First-principles data

Task: estimate the harmonic transition-state theory on rev-vdW-DF2 result for BOC(CH3)(CHC(CH3)(O))_ad → acac_ad + B_ad on ruthenium (10-11) (acac: acetylacetonate) (remark: this method missed its lab check on barriers; the barrier may be too low, as DFT didn't follow the whole path).
Answer: log10 of the forward rate constant in s⁻¹ at 200 °C 1.9, log10 of the forward rate constant in s⁻¹ at 300 °C 3.8, log10 of the forward rate constant in s⁻¹ at 400 °C 5.1 and 300 °C reverse rate constant per site at unit coverages, log10(k/s⁻¹) 3.1

Task: estimate the harmonic transition-state theory on optB88-vdW//rev-vdW-DF2 result for splitting of chemisorbed CH3C(CH2)NH2 into adsorbed CH2C(CH2)NH2 and a hydrogen adatom on Si-terminated CoSi2(111) (remark: the same calculation in rev-vdW-DF2 missed its lab check on barriers).
Answer: log10 of the forward rate constant in s⁻¹ at 200 °C 5.3, log10 of the forward rate constant in s⁻¹ at 300 °C 6.6, log10 of the forward rate constant in s⁻¹ at 400 °C 7.5, 300 °C reverse rate constant per site at unit coverages, log10(k/s⁻¹) 6.5 and log10 of the probability of reaction per surface impingement from the gas at 300 °C -1.0

Task: estimate the harmonic transition-state theory on r²SCAN+rVV10//rev-vdW-DF2 result for the reaction Ti(Cp)* → Ti(cyclo[CCHCHCHCH])* + H* on Si-terminated C49-TiSi2(021) (axes a < c < b) (remark: the same calculation in rev-vdW-DF2 missed its lab check on barriers).
Answer: log10 of the forward rate constant in s⁻¹ at 200 °C -8.0, log10 of the forward rate constant in s⁻¹ at 300 °C -4.4, log10 of the forward rate constant in s⁻¹ at 400 °C -1.9 and 300 °C reverse rate constant per site at unit coverages, log10(k/s⁻¹) -2.3

Q: What does harmonic transition-state theory on RPBE//rev-vdW-DF2 give for the decomposition of HfHN* to HfN* and H* on the Hf/N-terminated (100) surface of HfN (remark: the program warned about an electronic state)?
A: The log10 of the forward rate constant in s⁻¹ at 200 °C is 4.8, the log10 of the forward rate constant in s⁻¹ at 300 °C is 6.2, the log10 of the forward rate constant in s⁻¹ at 400 °C is 7.3 and the 300 °C reverse rate constant per site at unit coverages, log10(k/s⁻¹) is 9.4.

Task: estimate the harmonic transition-state theory on r²SCAN+rVV10//rev-vdW-DF2 result for the reaction Mo(EtCp)* + H* → Mo* + EtCpH* on Mo(110) (EtCpH: 1-ethylcyclopentadiene) (remark: the same calculation in rev-vdW-DF2 missed its lab check on barriers; the saddle is only one stage's, and another may be higher; DFT didn't follow the whole path).
Answer: base-10 logarithm of the per-site forward rate constant in s⁻¹ at 200 °C and unit coverages -9.7, base-10 logarithm of the per-site forward rate constant in s⁻¹ at 300 °C and unit coverages -5.8, base-10 logarithm of the per-site forward rate constant in s⁻¹ at 400 °C and unit coverages -3.0 and 300 °C reverse rate constant per site at unit coverages, log10(k/s⁻¹) 2.4

Task: estimate the harmonic transition-state theory on r²SCAN+rVV10//rev-vdW-DF2 result for the reaction SiI2N(C(CH3)(NCH3))(CH3)* → SiIN(C(CH3)(NCH3))(CH3)* + I* on Si-terminated IrSi(011) (axes b < a < c) (remark: the same calculation in rev-vdW-DF2 missed its lab check on barriers; no saddle, as the path falls straight to the products).
Answer: log10 of the forward rate constant in s⁻¹ at 200 °C 11.2, log10 of the forward rate constant in s⁻¹ at 300 °C 11.3, log10 of the forward rate constant in s⁻¹ at 400 °C 11.4 and 300 °C reverse rate constant per site at unit coverages, log10(k/s⁻¹) 3.5

Task: estimate the harmonic transition-state theory on optB88-vdW//rev-vdW-DF2 result for the conversion of Ir(cyclo[CH2CH2CHCHCH2CHCHCH])* to Ir* and cyclo[CH2CH2CHCHCH2CHCHCH]* on IrAl(110) with both Al and Ir in the terminating layer (remark: the same calculation in rev-vdW-DF2 missed its lab check on barriers).
Answer: log10 of the forward rate constant in s⁻¹ at 200 °C -12.2, log10 of the forward rate constant in s⁻¹ at 300 °C -7.7, log10 of the forward rate constant in s⁻¹ at 400 °C -4.5 and 300 °C reverse rate constant per site at unit coverages, log10(k/s⁻¹) 3.8

Q: What does harmonic transition-state theory on r²SCAN+rVV10//rev-vdW-DF2 give for the transfer of one hydrogen atom from adsorbed Mo(NH2)F3 to the Mo/N-terminated β-Mo2N(001) surface to leave adsorbed Mo(NH)F3 (remark: the same calculation in rev-vdW-DF2 missed its lab check on barriers; may include the slab's own magnetism; the program warned about an electronic state)?
A: The log10 of the forward rate constant in s⁻¹ at 200 °C is -0.6, the log10 of the forward rate constant in s⁻¹ at 300 °C is 1.8 and the log10 of the forward rate constant in s⁻¹ at 400 °C is 3.5.

Q: What does harmonic transition-state theory on optB88-vdW//rev-vdW-DF2 give for the reaction H2* → 2 H* on Si-terminated TiSi(210) (axes b < c < a) (remark: the same calculation in rev-vdW-DF2 missed its lab check on barriers)?
A: The log10 of the forward rate constant in s⁻¹ at 200 °C is 7.1, the log10 of the forward rate constant in s⁻¹ at 300 °C is 8.1, the log10 of the forward rate constant in s⁻¹ at 400 °C is 8.8, the 300 °C reverse rate constant per site at unit coverages, log10(k/s⁻¹) is 7.6 and the log10 of the probability of reaction per surface impingement from the gas at 300 °C is -4.0.

Q: What does harmonic transition-state theory on optB88-vdW//rev-vdW-DF2 give for the reaction Ti(N(CH3)2)2* → Ti(N(CH3)2)* + N(CH3)2* on N/Ti-terminated TiN(100) (remark: the same calculation in rev-vdW-DF2 missed its lab check on barriers)?
A: The log10 of the forward rate constant in s⁻¹ at 200 °C is -9.2, the log10 of the forward rate constant in s⁻¹ at 300 °C is -5.4, the log10 of the forward rate constant in s⁻¹ at 400 °C is -2.7 and the 300 °C reverse rate constant per site at unit coverages, log10(k/s⁻¹) is 8.4.

Task: estimate the harmonic transition-state theory on r²SCAN+rVV10//rev-vdW-DF2 result for the fragmentation of the cyclic adsorbate C(CH2CH3)(SiCl2)CHCHCHCH into ethyl-Cp and SiCl2 adspecies on the nickel/silicon-terminated (111) facet of NiSi (remark: the same calculation in rev-vdW-DF2 missed its lab check on barriers; a lower path, on which other bonds change too, may exist; a much lower path may exist).
Answer: log10 of the forward rate constant in s⁻¹ at 200 °C -5.0, log10 of the forward rate constant in s⁻¹ at 300 °C -1.7, log10 of the forward rate constant in s⁻¹ at 400 °C 0.6 and 300 °C reverse rate constant per site at unit coverages, log10(k/s⁻¹) -8.3

Q: What does harmonic transition-state theory on rev-vdW-DF2 give for the reaction Cu(dmap)2* → Cu(CH3N(CH3)CH2CH(CH2)O)(dmap)* + H* on Al-terminated θ-CuAl2(001) precovered with 1.6 dmap per nm² (1.83 nm² cell, dmap: 1-dimethylamino-2-propoxide) (remark: this method missed its lab check on clean surfaces' barriers; the layer rearranges into a higher form than its reference, and a lower one may exist; the surface itself rearranges; a lower path, on which other bonds change too, may exist; may be too fast, as any rise to the separated fragments isn't counted)?
A: The log10 of the forward rate constant in s⁻¹ at 200 °C is -10.4, the log10 of the forward rate constant in s⁻¹ at 300 °C is -6.3 and the log10 of the forward rate constant in s⁻¹ at 400 °C is -3.5.

Q: What does harmonic transition-state theory on r²SCAN+rVV10//rev-vdW-DF2 give for the decomposition of adsorbed SiI3OC(CH3)(CHC(CH3)(O)) to adsorbed SiI2OC(CH3)(CHC(CH3)(O)) and an adsorbed iodine atom on the silicon-terminated (011) surface of PtSi (indexed with b < a < c) (remark: the same calculation in rev-vdW-DF2 missed its lab check on barriers; a lower, chelated state may have been missed; the barrier may be too low, as DFT didn't follow the whole path)?
A: The log10 of the forward rate constant in s⁻¹ at 200 °C is 11.9, the log10 of the forward rate constant in s⁻¹ at 300 °C is 12.1 and the log10 of the forward rate constant in s⁻¹ at 400 °C is 12.2.

Q: What does harmonic transition-state theory on optB88-vdW//rev-vdW-DF2 give for the reaction SiH3N(C(CH3)(NCH3))(CH3)* → SiH2N(C(CH3)(NCH3))(CH3)* + H* on Cu(111) (remark: the same calculation in rev-vdW-DF2 missed its lab check on barriers; it probably has a faster way to split)?
A: The log10 of the forward rate constant in s⁻¹ at 200 °C is 12.9, the log10 of the forward rate constant in s⁻¹ at 300 °C is 13.0, the log10 of the forward rate constant in s⁻¹ at 400 °C is 13.0, the 300 °C reverse rate constant per site at unit coverages, log10(k/s⁻¹) is 6.4 and the log10 of the probability of reaction per surface impingement from the gas at 300 °C is -0.1.

Q: What does harmonic transition-state theory on r²SCAN+rVV10//rev-vdW-DF2 give for the reaction Ir(MeCp)(cod)* → Ir(cod)* + (MeCp)* on Ir(111) (cod: 1,5-cyclooctadiene) (remark: the same calculation in rev-vdW-DF2 missed its lab check on barriers; the saddle is mainly another motion than the bond's breaking)?
A: The log10 of the forward rate constant in s⁻¹ at 200 °C is 4.0, the log10 of the forward rate constant in s⁻¹ at 300 °C is 5.6, the log10 of the forward rate constant in s⁻¹ at 400 °C is 6.8, the 300 °C reverse rate constant per site at unit coverages, log10(k/s⁻¹) is -20.8 and the log10 of the probability of reaction per surface impingement from the gas at 300 °C is 0.0.

Task: estimate the harmonic transition-state theory on optB88-vdW//rev-vdW-DF2 result for the splitting of surface-bound OH into adsorbed hydrogen and oxygen atoms on Pt(111) (remark: the same calculation in rev-vdW-DF2 missed its lab check on barriers).
Answer: log10 of the forward rate constant in s⁻¹ at 200 °C 3.7, log10 of the forward rate constant in s⁻¹ at 300 °C 5.3, log10 of the forward rate constant in s⁻¹ at 400 °C 6.5 and 300 °C reverse rate constant per site at unit coverages, log10(k/s⁻¹) 4.7